{"formula": "MoTeSe", "sg": "R3m", "xc": "LDA", "mean atomic volume [Å3/atom]": 22}
{"formula": "ordered InSe0.5S0.5", "case": "two-dimensional crystal, 2L, θ = 0°, Se-over-hollow registry", "xc": "r2SCAN+D4", "remark": "doubtful", "VBM depth below vacuum [eV]": 6.3}